DFT results

| compound | symmetry | system | method | result |
|---|---|---|---|---|
| ordered YSc0.5Ga0.5N2 | Pmmm, no. 47 | cell parameters taken from Y2ScInN4 | hybrid DFT (HSE06) | computed direct gap Eg,dir 1.424 eV |
| NiRu2W | I4/mmm, no. 139 | - | PET-OMat-S (machine-learned potential) | ΔEf 0.02 eV atom⁻¹ |